Calculations on the In(Si)–O(i) complex in c-Si (charge +1, Cs symmetry, local vibrational mode: the 2nd highest of 2, mainly a stretch of Si-O) with HSE06 at r²SCAN's lattice (remark: the structure may be metastable in r2SCAN) yield a vibrational wavenumber in the harmonic approximation using a cell with 64 sites and a single k point of 620 1/cm.
Calculations on the band of the umbrella of CH3 bonded to Si (3 modes per cell) at the reacting site after the step SiMe3(NMe2) → SiMe3* + NMe2* on HfO2(-111) (monoclinic, clean surface) (1.3 nm² supercell) with r²SCAN+rVV10 (remark: such values missed their lab check in r2SCAN+rVV10; the product may have lower forms) yield a harmonic vibrational frequency (intensity-weighted average) of 1259 1/cm and a harmonic wavenumber ν̃ of the deuterated analogue (D instead of H) of 1004 1/cm.
With r²SCAN+rVV10, we obtain for a gain peak (mostly the antisymmetric N-H stretch of weakly hydrogen-bonded NH2 bonded to Si) in the infrared difference spectrum (after less before, reacting groups only, field normal to the surface, 20 cm-1 line width) of the step N-H* + SiMe2(NMe2)2 → N-SiMe(NMe2)2* + CH4 on β-Si3N4(0001) covered with NH2 (6.0 nm⁻²) and NH (6.0 nm⁻²) (1.5 nm² supercell) (remark: such values missed their lab check in r2SCAN+rVV10; the product may have lower forms) a harmonic vibrational frequency of 3582 1/cm.
With rev-vdW-DF2, we obtain for the band of the Si-O stretch of OH bonded to Si (mixed with the motion of the slab's own bonds; bend of OH bonded to Si; one mode per cell) at the reacting site after the step O-H* + O-SiCl3* → (O)2SiCl2* + HCl (earlier: SiCl4 binds at O-H and loses Cl as HCl) on amorphous SiO2 with 4.1 OH/nm² (1.5 nm² supercell) (remark: such values missed their lab check in r2SCAN+rVV10; one small patch, and a learned potential made the glass; the product may have lower forms) a harmonic vibrational frequency of 999 1/cm.
Calculations on a gain peak (mostly the O-H stretch of OH bonded to two Al; the higher in wavenumber of 2 such) in the infrared difference spectrum (after less before, reacting groups only, field normal to the surface, 20 cm-1 line width) of the step O-H* + O-HfCl3* → (O)2HfCl2* + HCl (earlier: HfCl4 binds at O-H and loses Cl as HCl) on surface-hydroxylated α-Al2O3(0001) with bridge-bonded OH at an areal density of 15.3 nm⁻² (1.4 nm² supercell) with r²SCAN+rVV10 (remark: such values missed their lab check in r2SCAN+rVV10; the product may have lower forms) yield a harmonic vibrational frequency of 3835 1/cm.